* SiO$_{2}$ (amorphous, 4.1 surface OH per nm²), adsorbed product of the step O-H* + O-Sn(NMe2)3* → (O)2Sn(NMe2)2* + HNMe2 (earlier: Sn(NMe2)4 binds at O-H and loses NMe2 as HNMe2), adsorbed at a surface density of 0.69 × 10¹⁴ per cm²: r2SCAN on r2SCAN+rVV10 geometries (remark: one small patch, and a learned potential made the glass; the surface is metastable, as it has a lower form; the product may have lower forms) change in the vacuum energy level from the adsorbate-free to the adsorbate-covered surface -0.76 eV